## orthorhombic Ba₂Ag in Pnma, (010) surface plane, 7.1 Å slab
r²SCAN results
surface energy γ: 0.4 J/m^2

## tetragonal Ta₂NbGe₂ in P4/mbm, (100) surface plane, 6.8 Å slab
SevenNet-0 (machine-learned potential) results
surface energy γ: 2.2 J/m^2

## monoclinic TiTaAl₂C₄ in C2/m, (010) surface plane, 4.6 Å slab
r²SCAN results
surface energy γ: 3.1 J/m^2

## rhombohedral ordered Sn₀.₄Ge₀.₆Se₀.₄Te₀.₆ in R3m, (112̄0) surface plane, 4.2 Å slab
HSE results
surface energy γ: 0.2 J/m^2

## monoclinic PtNi₃Si₄ in P2₁/m, (010) surface plane, 3.4 Å slab
r²SCAN results
surface energy γ: 1.5 J/m^2

## orthorhombic CaAg₂GeF₈ in Cmmm, (010) surface plane, 3.8 Å slab
HISS results
remark: doubtful: it includes the strain energy of another functional's geometry
surface energy γ: 0.1 J/m^2

## monoclinic Al₂Ge₂O₇ in C2/c, (001) surface plane, 13.7 Å slab
MACE-MPA-0 (machine-learned potential) results
surface energy γ: 1.1 J/m^2

## tetragonal LaRh₄In₆ in I4̄2m, (100) surface plane, 10.3 Å slab
PET-MAD-S 1.6 (machine-learned potential) results
surface energy γ: 1.5 J/m^2

## BaPdSiGe2 in I4mm, (100) surface, 9.0 Å film
GGA-PBEsol results
surface energy γ: 0.9 J/m^2

## MgRh4Ge6 in I-42m, (001) surface, 9.0 Å film
r2SCAN+SOC results
remark: doubtful: it includes the strain energy of another functional's geometry
surface energy γ: 1.4 J/m^2

## MgGa5 in C2/m, (110) surface, 11.0 Å film
LDA results
remark: doubtful: it includes the strain energy of another functional's geometry
surface energy γ: 0.7 J/m^2

## rhombohedral GST124 (GeSb₂Te₄) in R3̄m, (101̄1) surface plane, 3.7 Å slab
PET-OMat-S (machine-learned potential) results
surface energy γ: 0.3 J/m^2